Computed values

formula	symmetry	system	experiment	functional	calculated band gap [eV]
Zr$_{2}$TiO$_{6}$	P4$_{2}$/mnm	-	-	HSE06 hybrid DFT	4.20
L10 AgSbTe$_{2}$	-	-	AgSbTe2 (rocksalt, Fm-3m): band gap 0.01 eV	r²SCAN+rVV10	0.00
RbTh$_{2}$P$_{3}$	P$\bar{3}$m1	-	-	r²SCAN+rVV10	1.15
Sr$_{3}$Ge$_{7}$Si$_{5}$O$_{27}$	P1	-	-	an optimally tuned hybrid with spin-orbit coupling	6.99
BaCu$_{2}$SnS$_{4}$	C222$_{1}$	-	BaCu2SnS4 (phase not stated): band gap 2.0 eV (approximate experimental value)	an optimally tuned hybrid with spin-orbit coupling	2.58
Zr$_{8}$Sn$_{15}$TcO$_{47}$F	P1	-	-	HSE06 hybrid DFT	1.99
ZnNiP$_{2}$S$_{6}$	C2	-	-	HSE06 hybrid DFT	2.76
CaPbAlTaO$_{6}$	R3	-	-	HSE06 hybrid DFT	4.41
LiSrBiMoO$_{6}$	Pna2$_{1}$	-	-	HSE06 hybrid DFT	4.13
ZnWN$_{2}$	R3m	start: r²SCAN	-	GW (G0W0 from r²SCAN)	0.46
SrBi$_{2}$O$_{6}$	P$\bar{3}$1m	-	optical gap 1.93 eV (diffuse reflectance)	HSE06+D3	3.01
Hf$_{4}$TaC$_{5}$	R$\bar{3}$m	-	-	DFT (PBEsol)	0.00